Computed values

Task: estimate the HLE17 result for AgCuCdSnS4 (space group I-4).
Answer: calculated band gap 0.79 eV